Calculated properties

Task: estimate the hybrid DFT (HSE06) result for an O vacancy with extra NH, near the a-HfO2/a-InGa3Zn2O8 interface (at a depth of 0.2 Å in amorphous HfO2 from interface 1) (remark: one site in one model; the passivant doesn't stay bonded at the defect).
Answer: net spin magnetic moment in charge state +3 1 μ_B and maximum on-site spin moment from Hirshfeld partitioning, on N, charge state +3 0.65 μ_B

Q: What does B2GP-PLYP-D3(BJ)//ωB97X-D3(BJ) give for SbHBr2 → SbBr2 + H (gas phase) (remark: not checked against measurements)?
A: The bond dissociation energy at 0 K is 2.47 eV.

Task: estimate the transition-state theory on r²SCAN+rVV10 (no better than guessing on published processes) result for the initial uptake of bis(ethylcyclopentadienyl)ruthenium after the inhibitor aniline (100 Pa; a layer with a one-molecule gap in each cell wherever it stays) on bare Ru(0001) surface against a hydroxylated ZrO2(-111) surface of the monoclinic phase, with 4.5 bridging OH per nm² (gas-phase precursor at a pressure of 10 Pa) (remark: this method missed its lab check on sticking probabilities; first steps on ideal surfaces, not a film's selectivity; this approach missed its lab check on selectivity; uptake on Ru(0001) may be too high).
Answer: log10 of the relative uptake rate on Ru(0001) versus ZrO2 at 150 °C 20.4

Task: estimate the RPBE result for the Al adatom on Al-terminated A15 Mo3Al(111) (bulk-terminated, minimum-surface-energy termination) (remark: the same calculation in r2SCAN missed its lab check on pure metals' adatoms; uses lower magnetic states in which it wasn't relaxed; this ideal face wouldn't be stable in equilibrium).
Answer: activation energy for migration 1.15 eV

Q: What does transition-state theory on r²SCAN+rVV10 give for the reaction Ru(tmm)(CO)3 → Ru(tmm)(CO)2* + CO (Ru(tmm)(CO)3 = tricarbonyl(trimethylenemethane)ruthenium) at a full inhibitor layer of bis(dimethylamino)dimethylsilane (bound by SiMe2(NMe2)2 + H* → SiC4H12N* + C2H7N; 2.0 per nm²), less one molecule per cell, on amorphous TiO2 with 4.1 OH per nm² (1.46 nm² cell, gas at 10 Pa) (remark: not checked against measurements; one patch of a glass that a learned potential made; with estimated vibrations)?
A: The log10(A / s⁻¹) for the reaction from the adsorbed state at 250 °C is 12.7 and the decadic logarithm of the rate coefficient in s⁻¹ for reaction out of the adsorbed state at 250 °C is -3.9.

Task: estimate the ωB97M-V/C-PCM//B3LYP-D4 result for the aqueous cleavage of the Hf-O bond of Hf(OH)3-OTi(OH)3 (a cluster model of doped or mixed HfO2) by F⁻ (3 added explicit waters, c(etchant) = 1 mol/L, via initial addition of the new group to the metal) (remark: this method missed its lab check; the metal has fewer neighbors than in many solids, so may react far more easily than its film; the metal may hold too few waters; ωB97M-V's barriers on metals are below measured ones; forms with a further bridge, which can be much lower, were left out).
Answer: ΔG‡ at 25 °C (maximum rise in G from the reactants or any prior minimum) 74.1 kJ mol⁻¹ and base-10 logarithm of the per-bond Eyring rate in s⁻¹ at 25 °C and an etchant concentration of 1 mol L⁻¹ -0.2

Task: estimate the a collision-limit estimate on ωB97M(2)//PBE0-D3(BJ) result for the gas-phase reaction Ge(allyl)2 → Ge(allyl) + allyl (remark: not checked against measurements).
Answer: log10(k∞,max/s⁻¹) at 200 °C -4.1, log10(k∞,max/s⁻¹) at 300 °C -0.1 and log10(k∞,max/s⁻¹) at 400 °C 2.8

Q: What does r²SCAN + T-matrix and Boltzmann transport give for Li_Al in AlN (charge state 0, 2 unpaired spins, defect concentration 1e20 cm⁻³, isotropic average) (remark: this method missed its lab check; leaves out scattering by the defect's spin or reorientation; the change in the bonds probably reaches beyond the atoms calculated; rough, as its electronic state depends on the k-points)?
A: The thermal conductivity (lattice part, 200 K) is 202 W/mK, the thermal conductivity (lattice part, 400 K) is 111 W/mK and the thermal conductivity (lattice part, 600 K) is 79.8 W/mK.

Q: What does rev-vdW-DF2 give for a single Br dopant replacing a host atom 3.7 Å under the Cu(110) surface?
A: The Δz of Br from the topmost clean-surface atoms (positive outward) is -3.50 Å, the shift of Br from its lattice site is 0.24 Å, the shortest Br–Cu distance is 2.58 Å, the q_Bader(Br) is -0.37 e and the maximum host-atom displacement Δr_max is 0.36 Å.

Q: What does scalar-relativistic r²SCAN give for a free pair of neutral germanium and tantalum atoms (lowest electronic state found, unrestricted calculation)?
A: The mean-square total spin ⟨S²⟩ at a distance of 0.8 Å is 0.75, the mean-square total spin ⟨S²⟩ at a distance of 0.9 Å is 0.75, the mean-square total spin ⟨S²⟩ at a distance of 1 Å is 3.76, the mean-square total spin ⟨S²⟩ at a distance of 1.1 Å is 3.76, the mean-square total spin ⟨S²⟩ at a distance of 1.2 Å is 3.76 and the mean-square total spin ⟨S²⟩ at a distance of 1.3 Å is 3.76.

Q: What does transition-state theory on r²SCAN+rVV10 give for the reaction C6H6 → C6H5* + H* (by C-H scission, with the H going to the surface's N) on pristine TiN(100) (1.16 nm² slab cell, gas phase at 10 Pa) (remark: this method missed its lab check on sticking probabilities; its electronic state is in doubt; with estimated vibrations)?
A: The log10(A / s⁻¹) for the reaction from the adsorbed state at 250 °C is 13.0 and the decadic logarithm of the rate coefficient in s⁻¹ for reaction out of the adsorbed state at 250 °C is -0.5.

Q: What does RPBE//r²SCAN+rVV10 give for the ligand transfer F* + SiHCl(CH3)2 → Cl* + SiHF(CH3)2, which hands Cl to a top Hf atom (originally bonded to 5 F and 3 O) on fluorinated m-HfO2(-111) with 18.3 F/nm² (surface unit cell of 1.31 nm²) (remark: not checked against measurements; the starting site has a lower form; the surface is metastable, as it has a lower form)?
A: The adsorption energy before reaction (negative if bound) is 0.37 eV and the energy of the adsorbed product state with respect to the separated reactants is 2.00 eV.